DFT results

At the r2SCAN+rVV10 level, NaSr3Sb2H (Immm) shows an abs(C_Q) for Sb of 65.2 MHz, a frequency of the uppermost Sb NQR line of 18.6 MHz, a V_zz at the H nucleus of 0.24 ×10²¹ V/m², a η_Q(H) of 0.64, an abs(C_Q) for H of 0.016 MHz and a frequency of the uppermost H NQR line of 0.015 MHz.